Computed values

Task: estimate the r2SCAN result for YMgInAl in Pmmm.
Answer: formation energy -0.4 eV per atom

Task: estimate the r2SCAN result for ZnNi2Y2 in C2/c, #15.
Answer: elastic modulus c11 123 GPa, elastic modulus c12 68.2 GPa, elastic modulus c13 71.8 GPa, elastic modulus c22 129 GPa, elastic modulus c23 72.5 GPa and elastic modulus c33 133 GPa

Q: What does r2SCAN give for Sm3Co6Sn5 in Immm?
A: The modulus of rigidity is 53.4 GPa, the Young's modulus is 134 GPa, the ν is 0.26, the density is 8.68 g cm⁻³, the inverse volume compressibility is 90.7 GPa and the Ranganathan–Ostoja-Starzewski anisotropy index is 0.28.

Q: What does r2SCAN+U give for WFe2O6 in Pbcn, #60?
A: The hole effective mass along a is 1.4 m0, the hole eff. mass (c direction) is 4.6 m0 and the effective hole mass parallel to b is 14 m0.

Q: What does r2SCAN give for Ga3Zr4Ge in Pmm2, #25?
A: The ⟨ε2^inter⟩ (800–2500 nm) is 21.

Q: What does r2SCAN give for MgNi2P2 in I4/mmm?
A: The absorptive part of the interband relative permittivity at 0.5 eV is 31, the absorptive part of the interband relative permittivity at 0.75 eV is 18, the absorptive part of the interband relative permittivity at 1 eV is 14, the absorptive part of the interband relative permittivity at 1.25 eV is 11, the absorptive part of the interband relative permittivity at 1.5 eV is 11 and the absorptive part of the interband relative permittivity at 2 eV is 8.7.

Task: estimate the r2SCAN result for PdCo2 in Fd-3m, #227.
Answer: plasma frequency ωp 6.41 eV, root-mean-square Fermi velocity 5.47 ×10⁵ m/s, interconnect figure of merit ρλ 7.91 ×10⁻¹⁶ Ω m² and spin polarization of the current 42 %

Q: What does r2SCAN give for Hf2ZrNiPt2Al3 in Amm2?
A: The plasma frequency ωp is 3.28 eV, the root-mean-square Fermi velocity is 5.81 ×10⁵ m/s, the interconnect figure of merit ρλ is 27.1 ×10⁻¹⁶ Ω m², the smallest intraband plasma frequency is 0.81 eV, the maximum plasma frequency is 5.54 eV and the ρ × λ (best axis) is 9.49 ×10⁻¹⁶ Ω m².

Q: What does r2SCAN give for Rh5CoSc6 in Cmmm, #65?
A: The mean Bader charge on scandium atoms is 1.55 e, the mean Bader charge on cobalt atoms is -1.11 e and the mean Bader charge on rhodium atoms is -1.64 e.

Task: estimate the r2SCAN result for Zn3ErP3 in P63/mmc, #194.
Answer: ab-plane effective electron mass 0.34 m0 and electron m* (∥ c) 3.8 m0

Task: estimate the r2SCAN shifted to the HSE06 gap result for AgHgF3 in R3c.
Answer: refractive index at 589 nm (E ⊥ c) 2.08 and refractive index nc at 589 nm 2.00

Task: estimate the r2SCAN result for Tl4CaU3O12 in Im-3m.
Answer: U 5f orbital occupancy per atom 2.5, centre of gravity of the occupied U 5f states with respect to the top of the valence band -2.08 eV, O 2p orbital occupancy per atom 4.6 and centre of gravity of the occupied O 2p states with respect to the top of the valence band -2.27 eV